Formula  Symmetry  Case  Theory  Remark  Average nearest-neighbor outward relaxation at the defect site [angstrom]  Largest atomic shift in the host crystal [angstrom]
Ba₂AgO₆I  R3̄  neutral Ag-on-I antisite defect, 40-atom supercell  r²SCAN  -  0.211  0.300
ordered Hf₁.₅Ti₀.₅CN  C2/m  neutral Hf vacancy (site 4 of 4), 48-atom supercell  r²SCAN  -  0.084  0.090
Rb₂FeI₄  P2₁  neutral I vacancy (site 3 of 4), 28-atom supercell  r²SCAN  -  0.651  0.654
Zr₈Ge₂C₃N₃  P3̄m1  neutral C vacancy (site 2 of 2), 48-atom supercell  r²SCAN  -  0.081  0.112
Ga₇BAs₄Sb₄  P1  neutral As-on-Sb antisite defect (site 2 of 4), 32-atom supercell  r²SCAN  -  -0.126  0.140
Ti₄TaRu₃Al₂  P4mm  neutral Ru-on-Al antisite defect (next to 4 Al, 2 Ru and 8 Ti), 40-atom supercell  r²SCAN  -  -0.030  0.056
ordered Ga₀.₈₇₅Al₀.₁₂₅Sb  R3m  neutral Al-on-Sb antisite defect (site 3 of 8), 48-atom supercell  r²SCAN  -  -0.106  0.129
ordered Sc₀.₁₂₅Ga₀.₁₂₅Al₀.₇₅N  Pm  neutral Al vacancy (site 1 of 6), 32-atom supercell  r²SCAN  doubtful: the cell, or its vacuum, may be too small for this result  0.432  0.807
Mg15Si  P-6m2  neutral Mg vacancy (site 4 of 5), 48-atom cell  r²SCAN  -  -0.055  0.279
La₂Rh₃Al  R3̄m  neutral La-on-Al antisite defect, 24-atom supercell  r²SCAN  -  0.099  0.120
Y₂Ru₃Cu  R3̄m  neutral Cu-on-Ru antisite defect, 24-atom supercell  r²SCAN  -  -0.002  0.051
YNi₄Sb₂  P4₂/mnm  neutral Y vacancy, 28-atom supercell  r²SCAN  -  -0.049  0.333
GeSi₅  P6̄m2  neutral Si vacancy (site 2 of 5), 48-atom supercell  r²SCAN  -  0.011  0.260
NaGaAs  C2/m  neutral Na vacancy, 36-atom supercell  r²SCAN  -  0.027  0.132
ordered HfSe₁.₅Te₀.₅  P3m1  neutral Te-on-Se antisite defect (site 6 of 6), 36-atom supercell  r2SCAN+D3(BJ)  -  0.079  0.093
RuGa₂Al₆  P31m  neutral Ga vacancy, 27-atom supercell  r²SCAN  -  -0.084  0.119
ordered In₀.₂₅Ga₀.₇₅Sb  Pmm2  neutral Sb vacancy (next to 4 Ga), 32-atom supercell  r²SCAN  doubtful: the cell's symmetry or starting geometry may have kept it from a lower structure  -0.516  0.808
La4Rh  I41/amd  neutral Rh vacancy, 30-atom cell  r²SCAN  -  -0.100  0.186
Sn₅Ge₂Si₅  P1  neutral Ge-on-Sn antisite defect (site 2 of 5), 24-atom supercell  r²SCAN  -  -0.113  0.136
CuGaSn₂O₆  R3  neutral Ga-on-Cu antisite defect, 40-atom supercell  r²SCAN  -  -0.266  0.669
Si4GeSn3  Pmm2  neutral Si-on-Sn antisite (next to 1 Ge, 2 Si and 1 Sn), 32-atom cell  r²SCAN  -  -0.172  0.177
LiZn2GaO4  I-42m  neutral Li vacancy, 32-atom cell  r²SCAN  -  0.133  0.134
Cs₂KIrH₆  Fm3̄m  neutral Cs vacancy, 40-atom supercell  r²SCAN  -  0.060  0.378
Ga₆PAs₂Sb₃  P3m1  neutral Sb-on-As antisite defect (site 1 of 2), 36-atom supercell  r²SCAN  -  0.134  0.153